Fe4Pd5 (I4/mmm), (110) surface, 11.3 Å film by r2SCAN → specific surface energy 2.01 J/m2